## 3C-SiC, Al_{C} center, charge +3, 2 unpaired electrons, Al relaxed off the site, like an interstitial beside a vacancy, no free-carrier scattering, 1e20 defects/cm³
r2SCAN + T-matrix and Boltzmann transport results
remark: this method missed its lab check on dopants that give free carriers; the defect's scattering is probably a little low; leaves out scattering by the defect's spin or reorientation; may not be converged in the phonon mesh
κ_L (300 K, defect IFC perturbation only): 184 W/(m·K)

## wurtzite AlN [P63mc], Be on Al's site, charge -1, no free-carrier scattering, averaged over directions
PBEsol (partly with r2SCAN force constants) + T-matrix and Boltzmann transport results
remark: the same calculation in r2SCAN missed its lab check on dopants that give free carriers; the defect's scattering is probably a little low
κ_ph (T = 300 K, n_def = 1 × 10¹⁷ cm⁻³): 313 W/(m·K)
phononic thermal conductivity at room temperature with 1 × 10¹⁸ defects per cubic centimeter: 311 W/(m·K)
κ_L at room temperature with 1 × 10¹⁹ defects/cm³: 301 W/(m·K)
κ_L at room temperature with 1 × 10²⁰ defects/cm³: 239 W/(m·K)
κ_lat(300 K) at a defect concentration of 1×10²¹ cm⁻³: 118 W/(m·K)

## C [Fd-3m], Se on C's site, neutral, 1e20 defects/cm³
HSE06 (partly with r2SCAN force constants) + T-matrix and Boltzmann transport results
remark: the same calculation in r2SCAN missed its lab check; from a small supercell, whose images affect the defect strongly; rough, as an atom is too loosely held to be harmonic; rough, as it relaxed to another structure than r2SCAN's; that move may be an artifact of one k-point; rough, as its distortion may be an artifact of one k-point
κ_L (300 K, boundary MFP 20 nm): 57.5 W/(m·K)
κ_L (300 K, boundary MFP 100 nm): 132 W/(m·K)
κ_L (300 K, boundary MFP 1000 nm): 202 W/(m·K)

## α-Al2O3, N_{i} center, charge -3, no free-carrier scattering, averaged over directions
HSE06 (partly with r2SCAN force constants) + T-matrix and Boltzmann transport results
remark: the same calculation in r2SCAN missed its lab check on dopants that give free carriers; the defect's scattering is probably a little low
κ_ph (T = 300 K, n_def = 1 × 10¹⁷ cm⁻³): 37.3 W/(m·K)
phononic thermal conductivity at room temperature with 1 × 10¹⁸ defects per cubic centimeter: 37.1 W/(m·K)
κ_L at room temperature with 1 × 10¹⁹ defects/cm³: 35.5 W/(m·K)
κ_L at room temperature with 1 × 10²⁰ defects/cm³: 26.9 W/(m·K)
κ_lat(300 K) at a defect concentration of 1×10²¹ cm⁻³: 14.3 W/(m·K)